We ran LDA on monoclinic Hf<sub>0.5</sub>Zr<sub>0.5</sub>O<sub>2</sub> (P21/c) alloyed with Y and W at 12.5% and 6.25% of the metal sites, respectively (fully relaxed, single Hf<sub>13</sub>Zr<sub>13</sub>Y<sub>4</sub>W<sub>2</sub>O<sub>64</sub> SQS) (remark: not checked against measurements) and found that its shortest edge of the pseudocubic cell is 5.093 Å, its middle edge of the pseudocubic cell is 5.182 Å and its longest edge of the pseudocubic cell is 5.231 Å. We ran r²SCAN on Sr-doped antipolar orthorhombic Pbca ZrO<sub>2</sub> with 3.12% Sr on the cation sites and 1.56% charge-compensating O vacancies on the O sites (epitaxially strained to the (111) plane of the polar phase at +3% biaxial strain, in its own lowest-energy orientation, single Zr<sub>31</sub>SrO<sub>63</sub> SQS) (remark: not checked against measurements) and found that its shortest edge of the pseudocubic cell is 5.141 Å, its middle edge of the pseudocubic cell is 5.178 Å and its longest edge of the pseudocubic cell is 5.349 Å. When ZrO<sub>2</sub> with the monoclinic P21/c structure, Ca acceptors on 3.12% of the cation sublattice, O-site vacancies (1.56%) providing charge compensation (fully relaxed, single Zr<sub>31</sub>CaO<sub>63</sub> SQS) is calculated with r²SCAN (remark: not checked against measurements), the shortest edge of the pseudocubic cell is 5.165 Å, the middle edge of the pseudocubic cell is 5.227 Å and the longest edge of the pseudocubic cell is 5.341 Å. We ran r²SCAN+rVV10 on monoclinic Hf<sub>0.5</sub>Zr<sub>0.5</sub>O<sub>2</sub> (P21/c) alloyed with Ga and Ta at 12.5% and 12.5% of the metal sites, respectively (fully relaxed, single Hf<sub>12</sub>Zr<sub>12</sub>Ga<sub>4</sub>Ta<sub>4</sub>O<sub>64</sub> SQS) (remark: not checked against measurements) and found that its shortest edge of the pseudocubic cell is 5.069 Å, its middle edge of the pseudocubic cell is 5.106 Å and its longest edge of the pseudocubic cell is 5.296 Å. When tetragonal (P42/nmc) Hf0.5Zr0.5O2 with N on 1.56% of the anion sites and F on 1.56% of the anion sites (stress-free, one quasi-random Hf16Zr16O62NF cell) is calculated with r²SCAN (remark: not checked against measurements; the tetragonal cell is distorted, and is tetragonal only on average), the shortest edge of the pseudocubic cell is 5.087 Å, the middle edge of the pseudocubic cell is 5.103 Å and the longest edge of the pseudocubic cell is 5.230 Å. We ran HSE06 on tetragonal ZrO<sub>2</sub>:Ca,Nb (P42/nmc, 3.12% Ca and 6.25% Nb relative to all cations) (fully relaxed, single Zr<sub>29</sub>Nb<sub>2</sub>CaO<sub>64</sub> SQS) (remark: not checked against measurements) and found that its shortest edge of the pseudocubic cell is 5.073 Å, its middle edge of the pseudocubic cell is 5.085 Å and its longest edge of the pseudocubic cell is 5.202 Å. We ran r²SCAN on thulium-doped tetragonal ZrO<sub>2</sub> (space group P42/nmc) with Tm on 18.8% of its cation sites and compensating vacancies on 4.69% of its O sites (fully relaxed, single Zr<sub>26</sub>Tm<sub>6</sub>O<sub>61</sub> SQS) (remark: not checked against measurements; the tetragonal cell is distorted, and is tetragonal only on average; nearer to cubic than to tetragonal) and found that its shortest edge of the pseudocubic cell is 5.148 Å, its middle edge of the pseudocubic cell is 5.150 Å and its longest edge of the pseudocubic cell is 5.156 Å. When boron-doped tetragonal ZrO<sub>2</sub> (space group P42/nmc) with B on 12.5% of its cation sites and compensating vacancies on 3.12% of its O sites (fully relaxed, single Zr<sub>28</sub>B<sub>4</sub>O<sub>62</sub> SQS) is calculated with LDA (remark: not checked against measurements; the tetragonal cell is distorted, and is tetragonal only on average), the shortest edge of the pseudocubic cell is 4.952 Å, the middle edge of the pseudocubic cell is 5.006 Å and the longest edge of the pseudocubic cell is 5.174 Å. We ran HSE06 on m-ZrO<sub>2</sub> (space group P21/c) with substitutional Ta at 12.5% of cation sites and N at 6.25% of anion sites (fully relaxed, single Zr<sub>28</sub>Ta<sub>4</sub>O<sub>60</sub>N<sub>4</sub> SQS) (remark: not checked against measurements) and found that its shortest edge of the pseudocubic cell is 5.128 Å, its middle edge of the pseudocubic cell is 5.171 Å and its longest edge of the pseudocubic cell is 5.311 Å. We ran r²SCAN on antipolar orthorhombic (Pbca) ZrO2 with La on 12.5% of the cation sites, Ce on 6.25% of the cation sites and compensating vacancies on 3.12% of the O sites (stress-free, one quasi-random Zr26La4Ce2O62 cell) (remark: not checked against measurements; the antipolar phase is strongly distorted) and found that its shortest edge of the pseudocubic cell is 5.180 Å, its middle edge of the pseudocubic cell is 5.209 Å and its longest edge of the pseudocubic cell is 5.301 Å. When monoclinic P21/c ZrO<sub>2</sub> with 12.5% of the cation sites substituted by Ta and 3.12% left vacant for charge compensation (fully relaxed, single Zr<sub>27</sub>Ta<sub>4</sub>O<sub>64</sub> SQS) is calculated with r²SCAN+rVV10 (remark: not checked against measurements), the shortest edge of the pseudocubic cell is 5.104 Å, the middle edge of the pseudocubic cell is 5.214 Å and the longest edge of the pseudocubic cell is 5.261 Å. When tetragonal (P42/nmc) ZrO2 with Zn on 3.12% of the cation sites and compensating vacancies on 1.56% of the O sites (clamped to the polar phase's (111) plane at -2% biaxial strain, in its own lowest orientation, one quasi-random Zr31ZnO63 cell) is calculated with r²SCAN+rVV10 (remark: not checked against measurements), the shortest edge of the pseudocubic cell is 5.068 Å, the middle edge of the pseudocubic cell is 5.070 Å and the longest edge of the pseudocubic cell is 5.196 Å. We ran LDA on monoclinic (P21/c) ZrO2 with Pb on 6.25% of the cation sites and compensating vacancies on 3.12% of the O sites (stress-free, one quasi-random Zr30Pb2O62 cell) (remark: not checked against measurements) and found that its shortest edge of the pseudocubic cell is 5.091 Å, its middle edge of the pseudocubic cell is 5.176 Å and its longest edge of the pseudocubic cell is 5.277 Å. We ran PBEsol on monoclinic ZrO<sub>2</sub> (P21/c) alloyed with Mg and W at 3.12% and 3.12% of the metal sites, respectively (fully relaxed, single Zr<sub>30</sub>MgWO<sub>64</sub> SQS) (remark: not checked against measurements) and found that its shortest edge of the pseudocubic cell is 5.119 Å, its middle edge of the pseudocubic cell is 5.198 Å and its longest edge of the pseudocubic cell is 5.288 Å. We ran r²SCAN+rVV10 on P42/nmc Hf<sub>0.5</sub>Zr<sub>0.5</sub>O<sub>2</sub> containing 3.12 cation% La, 3.12 cation% Al and compensating vacancies on 1.56% of O sites (fully relaxed, single Hf<sub>15</sub>Zr<sub>15</sub>LaAlO<sub>63</sub> SQS) (remark: not checked against measurements; the tetragonal cell is distorted, and is tetragonal only on average) and found that its shortest edge of the pseudocubic cell is 5.089 Å, its middle edge of the pseudocubic cell is 5.105 Å and its longest edge of the pseudocubic cell is 5.130 Å. When antipolar Pbca-HfO<sub>2</sub> with 6.25% of the host cations replaced by silicon (epitaxially strained to the (111) plane of the polar phase at 0% biaxial strain, in its own lowest-energy orientation, single Hf<sub>30</sub>Si<sub>2</sub>O<sub>64</sub> SQS) is calculated with r²SCAN+rVV10 (remark: not checked against measurements), the shortest edge of the pseudocubic cell is 4.988 Å, the middle edge of the pseudocubic cell is 5.033 Å and the longest edge of the pseudocubic cell is 5.203 Å. We ran r²SCAN+rVV10 on antipolar orthorhombic (Pbca) Hf0.5Zr0.5O2 with Sn on 12.5% of the cation sites (stress-free, one quasi-random Hf14Zr14Sn4O64 cell) (remark: not checked against measurements) and found that its shortest edge of the pseudocubic cell is 5.010 Å, its middle edge of the pseudocubic cell is 5.063 Å and its longest edge of the pseudocubic cell is 5.232 Å. When monoclinic ZrO<sub>2</sub> (P21/c) alloyed with Al and V at 6.25% and 6.25% of the metal sites, respectively (fully relaxed, single Zr<sub>28</sub>Al<sub>2</sub>V<sub>2</sub>O<sub>64</sub> SQS) is calculated with PBEsol (remark: not checked against measurements), the shortest edge of the pseudocubic cell is 5.094 Å, the middle edge of the pseudocubic cell is 5.136 Å and the longest edge of the pseudocubic cell is 5.319 Å. When yttrium-doped tetragonal ZrO<sub>2</sub> (space group P42/nmc) with Y on 12.5% of its cation sites and compensating vacancies on 3.12% of its O sites (epitaxially strained to the (111) plane of the polar phase at -2% biaxial strain, in its own lowest-energy orientation, single Zr<sub>28</sub>Y<sub>4</sub>O<sub>62</sub> SQS) is calculated with r²SCAN+rVV10 (remark: not checked against measurements), the shortest edge of the pseudocubic cell is 5.120 Å, the middle edge of the pseudocubic cell is 5.121 Å and the longest edge of the pseudocubic cell is 5.132 Å. We ran r²SCAN on tetragonal (P42/nmc) Hf0.25Zr0.75O2 with uncompensated vacancies on 4.69% of the O sites (stress-free, one quasi-random Zr24Hf8O61 cell) (remark: not checked against measurements) and found that its shortest edge of the pseudocubic cell is 5.074 Å, its middle edge of the pseudocubic cell is 5.081 Å and its longest edge of the pseudocubic cell is 5.201 Å. We ran PBEsol on monoclinic (P21/c) ZrO2 with Gd on 6.25% of the cation sites and Nb on 6.25% of the cation sites (stress-free, one quasi-random Zr28Gd2Nb2O64 cell) (remark: not checked against measurements) and found that its shortest edge of the pseudocubic cell is 5.138 Å, its middle edge of the pseudocubic cell is 5.223 Å and its longest edge of the pseudocubic cell is 5.304 Å. When antipolar o-HfO<sub>2</sub> (Pbca) containing 6.25% Y and 3.12% Ce on a cation basis plus compensating V_O on 1.56% of the O sublattice (fully relaxed, single Hf<sub>29</sub>Y<sub>2</sub>CeO<sub>63</sub> SQS) is calculated with r²SCAN+rVV10, the shortest edge of the pseudocubic cell is 5.025 Å, the middle edge of the pseudocubic cell is 5.088 Å and the longest edge of the pseudocubic cell is 5.238 Å. When indium-doped tetragonal HfO<sub>2</sub> (space group P42/nmc) with In on 6.25% of its cation sites and compensating vacancies on 1.56% of its O sites (epitaxially strained to the (111) plane of the polar phase at -2% biaxial strain, in its own lowest-energy orientation, single Hf<sub>30</sub>In<sub>2</sub>O<sub>63</sub> SQS) is calculated with PBEsol (remark: not checked against measurements; the tetragonal cell is distorted, and is tetragonal only on average), the shortest edge of the pseudocubic cell is 5.116 Å, the middle edge of the pseudocubic cell is 5.119 Å and the longest edge of the pseudocubic cell is 5.258 Å. When tetragonal Hf<sub>0.5</sub>Zr<sub>0.5</sub>O<sub>2</sub> (P42/nmc) with cation sites 6.25% occupied by Ge and O sites 3.12% vacant, uncompensated (fully relaxed, single Hf<sub>15</sub>Zr<sub>15</sub>Ge<sub>2</sub>O<sub>62</sub> SQS) is calculated with LDA (remark: not checked against measurements), the shortest edge of the pseudocubic cell is 5.022 Å, the middle edge of the pseudocubic cell is 5.023 Å and the longest edge of the pseudocubic cell is 5.102 Å.